When the reaction SiCl* → Cl* + Si* on Ni-terminated δ-Ni2Si(100) (axes b < a < c) precovered with 15.3 Si per nm² (A = 1.05 nm²) is calculated with harmonic transition-state theory on rev-vdW-DF2 (remark: this method missed its lab check on clean surfaces' barriers; the barrier may be too high, as the path starts above the reactants' lowest state), the base-10 logarithm of the per-site reverse rate constant in s⁻¹ at 300 °C and unit coverages is 5.6.

When SiH2I2* → SiH2I* + I* on NbSi2(10-12), Si-terminated, 3.9 N(CH3)2 nm⁻² precoverage (A = 1.53 nm²) is calculated with harmonic transition-state theory on RPBE//rev-vdW-DF2 (remark: the layer rearranges into a higher form than its reference, and a lower one may exist; only an estimate, as no saddle converged), the base-10 logarithm of the per-site reverse rate constant in s⁻¹ at 300 °C and unit coverages is -4.1.

We ran harmonic transition-state theory on RPBE//rev-vdW-DF2 on the reaction Ru(C2H5)Cp(CO)2* → Ru(C2H5)Cp(CO)* + CO* on Ru(10-15) (remark: an adsorbate's ring lies on the surface, and has nearly left its metal) and found that its base-10 logarithm of the per-site reverse rate constant in s⁻¹ at 300 °C and unit coverages is -3.2.

When the reaction CH3OH* → CH3* + OH* on Mo(110) precovered with 5.3 Cl per nm² (1.12 nm² cell) is calculated with harmonic transition-state theory on r²SCAN+rVV10//rev-vdW-DF2 (remark: the same calculation in rev-vdW-DF2 missed its lab check on clean surfaces' barriers; the layer rearranges into a higher form than its reference, and a lower one may exist; a structure isn't fully relaxed; a lower path, on which other bonds change too, may exist), the base-10 logarithm of the per-site reverse rate constant in s⁻¹ at 300 °C and unit coverages is -8.2.